Calculated properties

| Compound | Space group | Method | Net magnetic moment [μB/atom] |
|---|---|---|---|
| Mn3GaAs | P4/nmm | GGA-PBE | 0.18 |
| LaBiO2Te | Cmcm | r2SCAN+D4 | 0.00 |